Task: estimate the r2SCAN+rVV10 and r2SCAN result for CaAg2SnSe4 (I222).
Answer: elastic stiffness C44 3.7 GPa, elastic stiffness C55 10.7 GPa and elastic stiffness C66 3.0 GPa

Q: What does r2SCAN give for Mg3CrN4 (Pmn21)?
A: The elastic stiffness C11 is 223 GPa, the elastic stiffness C12 is 106 GPa, the elastic stiffness C13 is 98.4 GPa, the elastic stiffness C22 is 226 GPa, the elastic stiffness C23 is 95.7 GPa and the elastic stiffness C33 is 178 GPa.

Task: estimate the r2SCAN result for Ca3Sn2O7 (Cmc2_1).
Answer: elastic stiffness C44 74.9 GPa, elastic stiffness C55 76.5 GPa and elastic stiffness C66 76.0 GPa

Task: estimate the r2SCAN result for HgZnS2 (Pmn21).
Answer: elastic stiffness C44 32.2 GPa, elastic stiffness C55 34.0 GPa and elastic stiffness C66 12.9 GPa

Task: estimate the r2SCAN+U and HSE06 result for La3FeO6 (Cmc21).
Answer: elastic stiffness C11 190 GPa, elastic stiffness C12 75.4 GPa, elastic stiffness C13 88.1 GPa, elastic stiffness C22 190 GPa, elastic stiffness C23 89.2 GPa and elastic stiffness C33 232 GPa

Q: What does r2SCAN+rVV10 and r2SCAN give for AgCu2TaSe4 (P-42m)?
A: The elastic stiffness C11 is 75.9 GPa, the elastic stiffness C12 is 17.4 GPa, the elastic stiffness C13 is 14.7 GPa, the elastic stiffness C33 is 65.1 GPa, the elastic stiffness C44 is 11.1 GPa and the elastic stiffness C66 is 20.3 GPa.

Task: estimate the r2SCAN result for BaBe(PO4)F (Cc).
Answer: elastic stiffness C46 -3.1 GPa

Q: What does r2SCAN+rVV10 and PBEsol+U give for MnIn2Se2S2 (C2)?
A: The elastic stiffness C44 is 25.0 GPa, the elastic stiffness C55 is 8.5 GPa, the elastic stiffness C66 is 24.3 GPa, the elastic stiffness C15 is -0.9 GPa, the elastic stiffness C25 is -0.4 GPa and the elastic stiffness C35 is 0.6 GPa.

Task: estimate the r2SCAN result for NbP2S8 (P-4n2).
Answer: elastic stiffness C11 49.7 GPa, elastic stiffness C12 13.8 GPa, elastic stiffness C13 8.7 GPa, elastic stiffness C33 11.4 GPa, elastic stiffness C44 3.6 GPa and elastic stiffness C66 12.1 GPa

Q: What does r2SCAN+U and HSE06 give for NiFeO3 (R3)?
A: The elastic stiffness C15 is 3.3 GPa.

Q: What does r2SCAN give for TiGeO4 (I-4m2)?
A: The elastic stiffness C11 is 368 GPa, the elastic stiffness C12 is 122 GPa, the elastic stiffness C13 is 153 GPa, the elastic stiffness C33 is 264 GPa, the elastic stiffness C44 is 65.6 GPa and the elastic stiffness C66 is 71.6 GPa.

Q: What does r2SCAN+rVV10 and r2SCAN give for ordered Hg0.25Zn0.75Te (Pmn2_1)?
A: The elastic stiffness C11 is 79.5 GPa, the elastic stiffness C12 is 38.6 GPa, the elastic stiffness C13 is 28.7 GPa, the elastic stiffness C22 is 79.5 GPa, the elastic stiffness C23 is 28.7 GPa and the elastic stiffness C33 is 97.7 GPa.

Q: What does r2SCAN+rVV10 and r2SCAN give for plumboselite (Pb3O2(SeO3)) (Cmc21)?
A: The elastic stiffness C44 is 15.5 GPa, the elastic stiffness C55 is 17.8 GPa and the elastic stiffness C66 is 25.1 GPa.

Task: estimate the r2SCAN result for ordered In0.75Al0.25P (P-43m).
Answer: elastic stiffness C11 107 GPa, elastic stiffness C12 57.3 GPa and elastic stiffness C44 49.9 GPa

Task: estimate the r2SCAN+rVV10 and r2SCAN result for Cd3BeTe4 (P-43m).
Answer: elastic stiffness C11 61.6 GPa, elastic stiffness C12 39.0 GPa and elastic stiffness C44 23.6 GPa

Q: What does r2SCAN+U and HSE06 give for MgMn4O8 (Pc)?
A: The elastic stiffness C46 is -5.1 GPa.

Q: What does r2SCAN give for Ga3AlN4 (Cm)?
A: The elastic stiffness C44 is 114 GPa, the elastic stiffness C55 is 131 GPa, the elastic stiffness C66 is 106 GPa, the elastic stiffness C15 is 27.0 GPa, the elastic stiffness C25 is -16.0 GPa and the elastic stiffness C35 is -13.6 GPa.

Q: What does r2SCAN+rVV10 and r2SCAN give for ordered Hg0.25Cd0.75Te (P-4m2)?
A: The elastic stiffness C11 is 65.1 GPa, the elastic stiffness C12 is 26.1 GPa, the elastic stiffness C13 is 37.7 GPa, the elastic stiffness C33 is 53.1 GPa, the elastic stiffness C44 is 19.4 GPa and the elastic stiffness C66 is 7.8 GPa.

Q: What does r2SCAN+rVV10 and HSE06 give for Gd(NO3)(OH)2 (P2_1)?
A: The elastic stiffness C46 is 2.5 GPa.

Task: estimate the r2SCAN+rVV10 and r2SCAN result for SrAu2GeS4 (I222).
Answer: elastic stiffness C11 91.0 GPa, elastic stiffness C12 19.5 GPa, elastic stiffness C13 33.9 GPa, elastic stiffness C22 58.2 GPa, elastic stiffness C23 24.9 GPa and elastic stiffness C33 36.9 GPa

Q: What does r2SCAN+U and HSE06 give for Ni4TiGeO8 (F-43m)?
A: The elastic stiffness C11 is 297 GPa, the elastic stiffness C12 is 154 GPa and the elastic stiffness C44 is 87.2 GPa.

Task: estimate the r2SCAN+U and HSE06 result for SrCr2SnO6 (R3).
Answer: elastic stiffness C15 7.7 GPa

Q: What does r2SCAN+U+rVV10 and HSE06 give for NH4V(NH3)O(PO4) (P21)?
A: The elastic stiffness C46 is 10.5 GPa.

Task: estimate the r2SCAN+U and HSE06 result for ZnMnIn2O6 (R3).
Answer: elastic stiffness C11 304 GPa, elastic stiffness C12 153 GPa, elastic stiffness C13 98.6 GPa, elastic stiffness C33 209 GPa, elastic stiffness C44 58.1 GPa and elastic stiffness C14 18.4 GPa